First-principles data

compound & system & theory & remark & core-level O 1s binding-energy shift (relative to its element's mean in the defect-free film, mean over 64 sites) [eV] & core-level O 1s binding-energy shift (relative to its element's mean in the defect-free film, lowest of 64 sites) [eV] & core-level O 1s binding-energy shift (relative to its element's mean in the defect-free film, highest of 64 sites) [eV] & scatter (1σ) of the core-level O 1s binding-energy shift (over 64 sites) [eV] & core-level O 1s binding-energy shift (relative to its element's mean in the defect-free film, mean over the 5 sites where it's bonded to 2 Ga and 1 Zn) [eV] & core-level O 1s binding-energy shift (relative to its element's mean in the defect-free film, mean over the 6 sites where it's bonded to 2 In, 1 Ga and 1 Zn) [eV] \\
\hline
am-InGaZnO4 & random atom, no defects & HSE06 ΔSCF on r2SCAN geometries & not checked against measurements; a learned potential made the glass & 0.02 & -0.98 & 1.12 & 0.47 & 0.38 & -0.03 \\